{"formula": "wurtzite zinc oxide", "case": "substitutional Ag impurity at the Zn site adjacent to a substitutional Ga impurity at the Zn site, charge +1, spin 1/2, about C1 symmetry", "xc": "PBEsol on HSE06 geometries", "net spin on all the Ag atoms [electrons]": 0.34, "net spin on all the Ga atoms [electrons]": 0.00, "net spin on all the O atoms [electrons]": 0.58, "net spin on all the Zn atoms [electrons]": 0.08}